DFT results

| Compound | Symmetry | Case | Functional | Remark | Result |
|---|---|---|---|---|---|
| elemental ruthenium (Ru) | P63/mmc | brittle cleavage along a (0001) sheet of Ca solutes occupying Ru lattice sites, 3.95 Ca atoms/nm² (1 per 4 primitive surface cells), charge-neutral supercell, cleaved between atomic layers 2.13 Å apart | r²SCAN+rVV10 on r²SCAN geometries | not checked against measurements | relaxed work of separation (both faces together) 4.19 J/m² |
| titanium(IV) carbide (TiC) | Fm-3m | cleavage along the (311) plane, cleaved between atomic layers 0.65 Å apart, one surface C-terminated and the other Ti-terminated | r²SCAN | not checked against measurements; may depend on the slab's thickness; r2SCAN probably overstates the clean faces' magnetism | relaxed work of separation (both faces together, in the 1×1 cell) 6.27 J/m² |
| Ni2Al3 | P-3m1 | cleavage along the (0001) plane, D513 structure, cut between atomic planes 1.44 Å apart, with Al outermost on both sides | RPBE on rescaled r²SCAN geometries | not checked against measurements | relaxed work of separation (both faces together, in the 1×1 cell) 3.14 J/m²; rigid work of separation (both faces together, unrelaxed) 3.22 J/m²; peak traction (in rigid separation, estimated at r2SCAN's peak opening) 21.5 GPa |
| gallium sesquioxide (Ga2O3) | C2/m | cleavage along the (-201) plane, β-Ga₂O₃-type cell with a longest and b shortest, β = 104°, split along a corrugated surface, sides interdigitated by 0.03 Å and both ending in gallium atoms | PBEsol on rescaled r²SCAN geometries | not checked against measurements | relaxed work of separation (both faces together, in the 1×1 cell) 1.569 J/m² |
| tantalum(III) nitride (TaN) | P-6m2 | cleavage along the (0001) plane, WC prototype, cleaved along a stepped path in a 2.94 Å by 5.09 Å cell | PBEsol on rescaled r²SCAN geometries | not checked against measurements; may be of another magnetic state | relaxed work of separation (both faces together, for the lowest structure found in r2SCAN) 7.25 J/m² |
| copper (Cu) | Fm-3m | brittle cleavage along a (111) sheet of P solutes occupying Cu lattice sites, 4.52 P atoms/nm² (1 per 4 primitive surface cells), charge-neutral supercell, cleaved between atomic layers 2.06 Å apart | r²SCAN+rVV10 on r²SCAN geometries | not checked against measurements | relaxed work of separation (both faces together) 3.03 J/m² |
| titanium monoaluminide (TiAl) | P4/mmm | cleavage along the (111) plane, tetragonal L1_0, initial layer spacing d = 2.31 Å across the cleavage plane, two mixed Ti/Al-terminated surfaces | r²SCAN+rVV10 on r²SCAN geometries | not checked against measurements; r2SCAN probably overstates the clean faces' magnetism | relaxed work of separation (both faces together, in the 1×1 cell) 3.77 J/m²; rigid work of separation (both faces together, unrelaxed) 3.89 J/m²; peak traction (in rigid separation, estimated at r2SCAN's peak opening) 24.5 GPa |
| lead monotelluride (PbTe) | Fm-3m | cleavage along the (110) plane, cleaved with a step, in-plane cell dimensions 6.54 × 9.24 Å | HSE06 on r²SCAN geometries | not checked against measurements | relaxed work of separation (both faces together, for the lowest structure found in r2SCAN) 0.505 J/m² |
| rhodium aluminide (RhAl) | Pm-3m | cleavage along the (100) plane, cleaved between atomic layers 1.49 Å apart, one surface Al-terminated and the other Rh-terminated | r²SCAN | not checked against measurements; r2SCAN probably overstates the clean faces' magnetism | relaxed work of separation (both faces together, in the 1×1 cell) 5.98 J/m²; rigid work of separation (both faces together, unrelaxed) 6.34 J/m²; peak traction (in rigid separation) 34.3 GPa; opening at the peak traction 0.66 Å; rigid work of separation per broken bond 0.58 eV |
| molybdenum (Mo) | Im-3m | cleavage along the (111) plane, bulk interplanar distance at the cut d = 0.91 Å | r²SCAN+rVV10 on r²SCAN geometries | not checked against measurements | relaxed work of separation (both faces together, in the 1×1 cell) 7.11 J/m²; rigid work of separation (both faces together, unrelaxed) 7.94 J/m²; peak traction (in rigid separation, estimated at r2SCAN's peak opening) 44.4 GPa |
| Ag | Fm-3m | cleavage through a sheet of Ge on Ag sites in the (111) plane, 3.42 Ge per nm² or 1 per 4 primitive cells of the plane, neutral cell, cut between atomic planes 2.37 Å apart | r²SCAN+rVV10 on r²SCAN geometries | not checked against measurements | relaxed work of separation (both faces together) 2.18 J/m² |
| magnesium aluminium oxide (MgAl2O4) | Fd-3m | cleavage along the (100) plane, spinel structure, a corrugated cut whose sides interlock by 0.22 Å, with O outermost on both sides | r²SCAN+rVV10 on r²SCAN geometries | not checked against measurements; the slab may have begun to change phase, so it may depend on the thickness | relaxed work of separation (both faces together, in the 1×1 cell) 4.66 J/m² |